Simulation summary

InCrO3 (R-3) was studied in r2SCAN+U (remark: the magnetic order is undecided), where its net moment equals 0.6 μB/atom.
TiMn3Co8Si4 (Pm-3m) was studied in r2SCAN, where its net moment equals 1.1 μB/atom.
Within HSE06, Zn2V3O8 (P6_3mc) (remark: the magnetic order is undecided) is found to have a net moment of 0.2 μB/atom.
Ga(CO3)F (I4/m) was studied in r2SCAN+rVV10, where its net moment equals 0.0 μB/atom.
Within r2SCAN+rVV10, WSe5 (P21) is found to have a net moment of 0.0 μB/atom.
LiSr3Ni2N3 (Cccm) was studied in r2SCAN, where its net moment equals 0.0 μB/atom.
Within r2SCAN+rVV10, Ti4CO2 (P-3m1) is found to have a net moment of 0.0 μB/atom.
Within r2SCAN, Nb2Rh2B3 (P63/mmc) (remark: the magnetic order is undecided) is found to have a net moment of 0.1 μB/atom.
ordered In0.8Al0.2N (I-4m2) was studied in r2SCAN, where its net moment equals 0.0 μB/atom.
vanadium mononitride (R-3m) was studied in PBEsol, where its net moment equals 0.0 μB/atom.
Within r2SCAN, CuHfO3 (P-1) is found to have a net moment of 0.1 μB/atom.
LaPt2Ge (P63/mmc) was studied in r2SCAN, where its net moment equals 0.0 μB/atom.
Within r2SCAN+rVV10, Hg3(BH4)2Te2 (P1) is found to have a net moment of 0.0 μB/atom.
Within r2SCAN+rVV10, GeSb2Se6 (P21/m) is found to have a net moment of 0.0 μB/atom.
Within r2SCAN, Nb5Si2 (Cmmm) is found to have a net moment of 0.0 μB/atom.
Within r2SCAN, TiCr3B8 (R3m) is found to have a net moment of 0.0 μB/atom.